Si-doped Σ7 (21$\bar{3}$0)[0001] symmetric tilt grain boundary of hcp Ru, substituting for Ru 1.1 Å from the boundary plane, one solute atom per 0.61 nm² by DFT-r2SCAN (remark: this method missed its lab check) -> segregation energy from a substitutional site in bulk Ru (negative if bound) -0.52 eV